a-SiO2 slab with 4.1 surface OH per nm², reaction O-H* + MoF6 → O-MoF5* + HF at a full inhibitor layer of acetic acid (bound by AcOH + OH* → C2H3O2* + H2O; 3.4 per nm²), less one molecule per cell,, 1.45 nm² supercell, gas pressure 10 Pa | transition-state theory on optB88-vdW//r2SCAN+rVV10 (remark: not checked against measurements; one patch of a glass that a learned potential made; the slab has a lower form; with estimated vibrations) | log10 of the rate constant of the reaction from the adsorbed state in s⁻¹ (400 °C): 7.6
(111) facet of CaF2, reaction Ca* + F* + Al(CH3)3(g) → Ca(CH3)* + AlF(CH3)2(g) at a top Ca atom (originally bonded to 7 F), cell area 1.52 nm² | HSE06-D3(BJ)//r2SCAN+rVV10 (remark: not checked against measurements) | reaction energy of the ligand's uptake: 1.02 eV
monoclinic hafnium(IV) oxide, La substitutional on Hf, charge 0, spin 1/2, about C1 symmetry, nucleus: Hf with 7 O at 2.03 to 2.22 Å, 3.12 Å from the atom with the most spin | r2SCAN on HSE06 geometries (remark: the isotropic part lacks core polarization) | isotropic ¹⁷⁷Hf hyperfine coupling a: -7.63 MHz | axial ¹⁷⁷Hf hyperfine coupling b (A∥ = a + 2b): -0.33 MHz
one Sb atom on free-standing monolayer 1H-MoSe2 with one Se vacancy in the upper face, where it lands from above, in a periodic sheet of 80 atoms | HSE06+rVV10 on r2SCAN+rVV10 geometries | highest filled level relative to the vacuum (on the atom's side): -5.73 eV | lowest empty level relative to the vacuum (on the atom's side): -5.17 eV
amorphous Si3N4 with 4.3×10¹⁴ cm⁻² NH2 and 4.3×10¹⁴ cm⁻² NH, reaction [C5HF6O2]* + HfCl4 → Cl* + [C5HF6O2]HfCl3 at a full inhibitor layer of hexafluoroacetylacetone (enol) (bound by Hhfac + NH2* → C5HO2F6* + NH3; 1.7 per nm²), less one molecule per cell,, 1.16 nm² supercell, gas pressure 10 Pa | transition-state theory on ωB97M-V//r2SCAN+rVV10 (remark: not checked against measurements; from a constrained structure, not a true saddle; its edge-sharing tetrahedra may be unusually reactive; one patch of a glass that a learned potential made; other bonds change too; the slab has a lower form; with estimated vibrations) | log10 of the rate constant of the reaction from the adsorbed state in s⁻¹ (250 °C): -8.5
amorphous InGaZnO4 of low density (4.75 g/cm³), O atom (neighbours Ga at 1.80 Å (which has 4 O), Ga at 1.92 Å (4 O), In at 2.24 Å (4 O); 1.96 Å from the defect) at an O vacancy (charge +1; the missing O was bonded to 1 In and 2 Ga; nearest metals In at 1.7 Å, Ga at 1.8 Å, Ga at 2.3 Å, Ga at 3.2 Å and Ga at 3.6 Å) | LAK on r2SCAN geometries (remark: not checked against measurements; a learned potential made the glass; this form is never the stable one in HSE06) | isotropic ¹⁷O hyperfine coupling: -53.4 MHz | principal ¹⁷O hyperfine value (smallest in size): -45.1 MHz | principal ¹⁷O hyperfine value (middle in size): -45.9 MHz | principal ¹⁷O hyperfine value (largest in size): -69.2 MHz
α-aluminum(III) oxide [R-3c, #167], C substitutional on O paired with a C substitutional on Al, charge state -3, C1 symmetry | r2SCAN | bond length C-C (at the defect): 1.248 Å | net spin moment: 0 μB
tetragonal calcium nickel nitride [P42/mmc, #131], r2SCAN-optimized geometry | r2SCAN + Boltzmann transport with a constant mean free path (remark: not checked against measurements) | transverse orbital magnetoresistance Δρ/ρ (averaged over three axes, with field times mean free path at 100 T nm): 0.94 % | transverse orbital magnetoresistance Δρ/ρ (averaged over three axes, with field times mean free path at 1000 T nm): 28 % | longitudinal orbital magnetoresistance Δρ/ρ (averaged over three axes, with field times mean free path at 100 T nm): 0.42 % | longitudinal orbital magnetoresistance Δρ/ρ (averaged over three axes, with field times mean free path at 1000 T nm): 4.8 %
cubic copper [Fm-3m, #225], freestanding 0.41-nm-thick (111)-oriented thin film, 2 ML thick | PBEsol on rescaled r2SCAN geometries (remark: this method missed its lab check on elements' work functions) | work function: 4.86 eV
monoclinic Al3 N4 Y1 [Cm, #8], Zn substitutional on Al, ordered compound, not a random alloy, Wyckoff site 2a, 4 × N at d_avg = 1.96 Å | r2SCAN (remark: the spin is unsure) | unpaired electrons (charge +1): 0.0 | unpaired electrons (charge 0): 1 | unpaired electrons (charge -1): 0.0
the reaction Ru(cymene)(chd)* + O* → Ru(chd)* + cyclo[C(CH(CH3)2)CH(O)CHC(CH3)CHCH]* on Ru(0001), chd: 1,3-cyclohexadiene, cymene: p-cymene | optB88-vdW//rev-vdW-DF2 (remark: the same calculation in rev-vdW-DF2 missed its lab check; only an estimate, as no saddle converged) | activation barrier from the separately adsorbed reactants: 1.50 eV
gaseous AsMe, name: methylarsenic | ωB97M-V without VV10//ωB97X-D3(BJ) | dipole moment: 0.99 D
non-polar Pbcn-phase HfO2:Si (3.12% cation-site substitution) with uncompensated vacancies on 1.56% of the O sites, zero external stress, random alloy modelled by one Hf31SiO63 SQS | r2SCAN (remark: not checked against measurements) | calculated band gap (counting any defect levels): 2.6 eV
diamond cubic elemental silicon, substitutional Te impurity paired with a substitutional Au impurity, M_tot = 1 μ_B at q = 0, M_tot = 0 μ_B at q = -1 | DD-r2SCAN | mass-weighted displacement ΔQ between the charge states (0/-1): 2.27 amu^½ Å | largest displacement of an atom between the charge states (0/-1): 0.11 Å
gas-phase reaction P(NEt2)3 → P(NEt2)2 + NEt2 | PBE0-D3(BJ) (remark: not checked against measurements) | bond dissociation enthalpy at 298 K: 261.8 kJ/mol | reaction entropy at 298 K and 1 bar: 227 J/(mol K)
bare monoclinic ZrO2(-111), ordered monolayer of the amine C18H39N (R-NH2 → RNH2*, R = octadecyl), 2.25 molecules per nm², 1 per cell | BEEF-vdW on rev-vdW-DF2 geometries (remark: not checked against measurements) | reaction energy per molecule (from the uncoated surface and the gas, negative if favourable): -2.18 eV
a-InGaZnO (In:Ga:Zn = 3:1:2), Zn atom (bonded to 4 O at 1.86 to 2.05 Å), quenched sample no. 3, free of defects | HSE06 on r2SCAN geometries (remark: such values missed their lab check; a learned potential made the glass) | quadrupole coupling C_Q of ⁶⁷Zn: -27.4 MHz
ZB gallium monoarsenide, Ga vacancy, charge -2, spin 1/2, about C3v symmetry, nucleus: As with 4 Ga at 2.45 to 2.48 Å, 4.03 Å from the atom with the most spin, mean of 3 alike | HSE06 (remark: sensitive to the k-mesh; the isotropic part lacks core polarization; in a test radical the isotropic part was over 25% off the all-electron value) | isotropic ⁷⁵As hyperfine coupling a: 27.8 MHz | axial ⁷⁵As hyperfine coupling b (A∥ = a + 2b): 17.1 MHz
clean (110) facet of rutile-structured GeO2, etch step *Ge + *OH + HF(g) → *Ge-F + H2O(g) (HF turning OH into H2O; once the site has reacted with 1 HF), cell area 1.07 nm² | RPBE//r2SCAN+rVV10 (remark: not checked against measurements; a better way to the gas may need less; sensitive to the slab's thickness) | desorption energy of the gaseous product: 1.16 eV
the reaction MoO2Br2* → MoOBr2* + O* on Mo(110) precovered with 10.7 NH per nm², 1.12 nm² cell | rev-vdW-DF2 (remark: this method missed its lab check on clean surfaces' barriers; the layer rearranges into a higher form than its reference, and a lower one may exist; no saddle, and the path may rise further) | energy of the proposed path's top above the adsorbed reactant: 0.56 eV | energy of the proposed path's top relative to the gas-phase reactant: -2.23 eV
reaction of adsorbed cyclo[CH2CH2CHCHCH2CHCHCH] with adsorbed O to adsorbed cyclo[CH2CHCHCHCH2CHCHCH] and OH on Rh(111) | r2SCAN+rVV10//rev-vdW-DF2 (remark: not checked against measurements; the slab's lower magnetic state isn't used) | reaction energy (each species adsorbed separately): -0.21 eV
Ge-doped polar orthorhombic Hf0.5Zr0.5O2 (Pca2₁) with Ge on 6.25% of cation sites, film orientation (001), 0% biaxial strain, Hf15Zr15Ge2O64 simulation cell, one quasi-random structure | r2SCAN+rVV10 | mean Bader charge of Ge: 2.52 e | mean Bader charge of Hf: 2.73 e | mean Bader charge of Zr: 2.69 e | mean Bader charge of O: -1.35 e
a-InGaZnO (In:Ga:Zn = 1:3:6), Zn atom (bonded to 5 O; 3.36 Å from the defect) at an O vacancy holding one H (charge +1; as H on metal; the missing O was bonded to 1 In, 2 Ga and 1 Zn; nearest metals Ga at 1.8 Å, Zn at 1.9 Å, In at 2.6 Å, Ga at 2.9 Å and Ga at 3.3 Å) | HSE06 on r2SCAN geometries (remark: such values missed their lab check; a learned potential made the glass; includes a lasting rearrangement of the glass) | quadrupole coupling C_Q of ⁶⁷Zn: 14.0 MHz
bare (100) face of germanium (asymmetric dimers, p(2×2) periodicity) versus noncrystalline SiO2 carrying 4.1 OH groups per square nanometre, initial uptake of SiH4 with no inhibitor, gas-phase precursor at a pressure of 10 Pa | transition-state theory on r2SCAN+rVV10 (no better than guessing on published processes) (remark: this method missed its lab check on sticking probabilities; first steps on ideal surfaces, not a film's selectivity; one patch of a glass that a learned potential made; the slab has a lower form; this approach missed its lab check on selectivity) | log10 of the uptake rate on bare Ge over that on SiO2 (400 °C): 7.6
H-covered Si(001)-2×1, with one Ge atom just under the site, reaction SiH2(g) + H* → SiH3* (insertion in a surface bond) at a surface Si atom, 2.36 nm² cell | HSE06-D3(BJ)//r2SCAN+rVV10 (remark: not checked against measurements; a structure isn't fully relaxed) | reaction energy (from the separated reactants to the product): -3.04 eV
the gas-phase reaction TaFCl4 → TaCl4 + F | r2SCAN-D4//PBE0-D3(BJ) | bond dissociation enthalpy at 298 K: 528.9 kJ/mol
reaction Ru(acac)3* → Ru(CH3C(O)CC(CH3)O)(acac)2* + H* on Ru/Si-terminated CsCl-type RuSi(110), acac: acetylacetonate | harmonic transition-state theory on RPBE//rev-vdW-DF2 (remark: the barrier may be too low, as DFT didn't follow the whole path; the reactant is unbound in this method, so this means little) | log10 of the forward rate constant in s⁻¹ (200 °C): 5.8 | log10 of the forward rate constant in s⁻¹ (300 °C): 7.3 | log10 of the forward rate constant in s⁻¹ (400 °C): 8.3
vacancy-compensated Y-doped rocksalt Zn0.67Mg0.33O (Y on 4.17% and vacancies on 2.08% of all cation sites), zero external stress, random alloy modelled by one Zn29Mg16Y2O48 SQS | PBEsol (remark: the same calculation in r2SCAN+rVV10 missed its lab check) | energy relative to the wurtzite phase: 39.3 meV per formula unit
c-diindium trioxide, Zn_i migration, path: the lowest for long-range travel, charge +2 | r2SCAN (remark: not checked against measurements) | migration barrier at a hydrostatic volume change of -1.5%: 0.527 eV | migration barrier at a hydrostatic volume change of +1.5%: 0.348 eV | migration barrier at -2% biaxial strain in the (001) plane in the most favourable orientation: 0.525 eV | migration barrier at +2% biaxial strain in the (001) plane in the most favourable orientation: 0.287 eV | migration barrier at -1% strain under uniaxial stress along [110] in the most favourable orientation: 0.413 eV | migration barrier at +1% strain under uniaxial stress along [110] in the most favourable orientation: 0.375 eV
coincidence interface of Rh(111) with Ti(0001), 16:13 interface supercell, azimuthal rotation 13.9°, misfit strain of 1.6% and 1.6% taken up by Ti | RPBE (remark: the same calculation in r2SCAN missed its lab check; an idealized interface; its electronic or magnetic state is unsure) | work of adhesion: 4.70 J/m²
wurtzite zinc monoxide [P63mc, #186], zinc–oxygen divacancy, most stable geometry for each charge state | HSE06 (remark: a charge isn't stable at this strain; not checked against measurements) | transition level above the valence band top at -2% biaxial strain in the (001) plane (+2/+1): -0.078 eV
F_O in amorphous In-Ga-Zn-O (In:Ga:Zn = 1:1:4), O site originally coordinated by three Zn at 1.87, 1.92 and 1.93 Å and one In at 2.24 Å | DD-PBE0 (remark: a learned potential made the glass; not checked against measurements; one site in one model) | transition level below conduction band (+1/-1): -0.15 eV